the lithium zinc cadmium chloride Li<sub>4</sub>ZnCdCl<sub>8</sub> (space group F-43m) was studied in HSE06+D3(BJ), where its computed E<sub>gap</sub> equals 5.5 eV.

An ultrathin sheet of tungsten molybdenum oxide WMoO<sub>6</sub> (space group Pm) (number of layers: 1) was studied in HSE06@PBE, where its computed E<sub>gap</sub> equals 2.8 eV.